Ti on Si's site in alpha-Si3N4 in P31c (on the 6c site with 4 N neighbours at a mean 1.74 Å) was studied in DD-RSH-CAM (remark: this charge state isn't settled), where its shortest Ti–N separation, defect charge -3 equals 1.98 Å, its displacement of Ti from the lattice site in charge state -3 equals 0.33 Å, its shortest Ti–N separation, defect charge -4 equals 1.99 Å and its displacement of Ti from the lattice site in charge state -4 equals 0.41 Å.